Calculated properties

- tetragonal P42/nmc HfO₂ with Be substituting 6.25% of the cation sites and charge-compensating vacancies on 3.12% of the O sites, stress-free, one quasi-random Hf30Be2O62 cell: r²SCAN+rVV10 (remark: the tetragonal cell is distorted, and is tetragonal only on average) mean Born effective charge of Be 1.99 e, mean Born effective charge of Hf 5.16 e, mean Born effective charge of O -2.56 e